DFT results

Task: estimate the DFT-r2SCAN result for an O atom (bonded to 2 Ga and 1 Zn; 2.94 Å from the defect) at interstitial H (charge -1; as H on metal; nearest metals Ga at 1.7 Å, Zn at 1.7 Å, Zn at 3.4 Å, In at 3.6 Å and Zn at 3.6 Å) in amorphous InGaZnO$_4$ with a low mass density of 4.75 g cm⁻³ (remark: such values missed their lab check; a learned potential made the glass; usually not the lowest form at this charge; the sign means little, as η is near 1).
Answer: quadrupole coupling C_Q of ¹⁷O -4.46 MHz and field-gradient asymmetry η 1

Task: estimate the HSE06 on r²SCAN geometries result for an O atom (bonded to 4 In; 3.76 Å from the defect) at an O vacancy holding one H (charge +1; as H on metal; the missing O was bonded to 1 In and 2 Zn; nearest metals In at 1.8 Å, Zn at 2.1 Å, Zn at 2.7 Å, In at 3.6 Å and In at 3.6 Å) in amorphous In-Zn oxide (In:Zn = 5:1) (remark: such values missed their lab check; a learned potential made the glass).
Answer: quadrupole coupling C_Q of ¹⁷O -2.23 MHz